First-principles data

compound & space group & system & functional & calculated band gap [eV] \\
\hline
BiCaO$_3$ & No. 146 & at 15 GPa & HSE06 & 3.47 \\
CSc$_6$Y$_2$ & No. 225 & on the lattice of Y2Sc6O & HSE06 & 0.00 \\
scheelite O$_4$SrW & No. 88 & - & DD-PBE0 & 7.29 \\
Pb$_4$SSe$_2$Te & No. 160 & - & PBE0 & 1.46 \\